formula; space group; system; functional; remark; result
BiSbO4; I41/amd; on the lattice of BiVO4; MS0; -; directionally averaged hole effective mass (harmonic mean) 0.682 mₑ
SiO2; P21; -; DFT (LDA); doubtful; directionally averaged hole effective mass (harmonic mean) 2.250 mₑ
Tl4F3Br; Pmmm; -; DFT-r2SCAN; doubtful; directionally averaged hole effective mass (harmonic mean) 0.406 mₑ
Y2CrAlO6; P4/mmm; -; DFT-r2SCAN; not the ground state; "directionally averaged hole effective mass (harmonic mean) 1.566 mₑ; G_VRH 130.6 GPa; aggregate Young's modulus Y (VRH) 326.1 GPa; stiffness matrix element C11 387.7 GPa; stiffness matrix element C12 158.4 GPa; stiffness matrix element C13 103.8 GPa"
CdAl4SbAs3Se; Pm; -; DFT-r2SCAN; -; directionally averaged hole effective mass (harmonic mean) 0.308 mₑ
NaAlGeSe4; I-4; -; DFT-PBEsol; -; "directionally averaged hole effective mass (harmonic mean) 1.245 mₑ; G_VRH 10.14 GPa; aggregate Young's modulus Y (VRH) 26.20 GPa; stiffness matrix element C11 42.80 GPa; stiffness matrix element C12 10.44 GPa"
Al2TeSe4; C2/m; on the lattice of Ga2TeSe4; SCAN; -; directionally averaged hole effective mass (harmonic mean) 0.754 mₑ
RbPbAs; P63mc; -; rSCAN; -; directionally averaged hole effective mass (harmonic mean) 0.413 mₑ